{"compound": "Rh(111) with 25% of its top-layer atoms replaced by Ti", "method": "PBEsol", "remark": "the added element's arrangement is assumed", "εd (surface-layer Rh, EF = 0) [eV]": -1.82, "εd (surface-layer Ti, EF = 0) [eV]": 0.67}